[DFT-HSE06] Ga2Ag2GeO6 (C2/m, no. 12): electronic part of the relative permittivity (ε_el) = 3.81, index of refraction (n) = 1.95, Δn = 0.043, optical reflectivity at photon energies below E_g = 0.104, electronic part of the polarisability (α_el) = 16.1 Å³ per formula unit
[r2SCAN and PBEsol+U] AgCrGeSe3 (Cmcm) (remark: has imaginary modes): electronic part of the relative permittivity (ε_el) = 17.6, index of refraction (n) = 4.20, Δn = 0.616, optical reflectivity at photon energies below E_g = 0.379, electronic part of the polarisability (α_el) = 26.7 Å³ per formula unit, highest infrared-active longitudinal optical mode frequency = 286 cm⁻¹
[r2SCAN+U and HSE06] RbVH2P2O6 (Cmc21, no. 36): electronic part of the relative permittivity (ε_el) = 2.72, ionic dielectric constant = 3.60, index of refraction (n) = 1.65, Δn = 0.136, optical reflectivity at photon energies below E_g = 0.060, electronic part of the polarisability (α_el) = 13.8 Å³ per formula unit
[DFT-HSE06] α-AgF2 (Pbca, no. 61): electronic part of the relative permittivity (ε_el) = 3.77, index of refraction (n) = 1.94, Δn = 0.518, optical reflectivity at photon energies below E_g = 0.103, electronic part of the polarisability (α_el) = 4.80 Å³ per formula unit
[DFT-HSE06] WTaMnO6 (P42nm, no. 102): electronic part of the relative permittivity (ε_el) = 5.38, index of refraction (n) = 2.32, Δn = 0.021, optical reflectivity at photon energies below E_g = 0.158, electronic part of the polarisability (α_el) = 14.9 Å³ per formula unit
[DFT-HSE06] Ho2CuGe4O12 (P-1): electronic part of the relative permittivity (ε_el) = 3.23, index of refraction (n) = 1.80, Δn = 0.070, optical reflectivity at photon energies below E_g = 0.081, electronic part of the polarisability (α_el) = 25.3 Å³ per formula unit
[DFT-HSE06] Mg4P6ON12 (I-43m): electronic part of the relative permittivity (ε_el) = 3.54, index of refraction (n) = 1.88, Δn = 0.000, optical reflectivity at photon energies below E_g = 0.094, electronic part of the polarisability (α_el) = 29.0 Å³ per formula unit
[r2SCAN+U and HSE06] Zr2CrBa3O9 (C2/m, no. 12): electronic part of the relative permittivity (ε_el) = 4.87, ionic dielectric constant = 55.3, index of refraction (n) = 2.21, Δn = 0.084, optical reflectivity at photon energies below E_g = 0.141, electronic part of the polarisability (α_el) = 27.9 Å³ per formula unit